compound  functional  remark  Δ_rE for separately adsorbed species [eV]
the reaction CHCCHCCH* → CHCCHCC* + H* on Ru(0001)  optB88-vdW//rev-vdW-DF2  not checked against measurements  0.09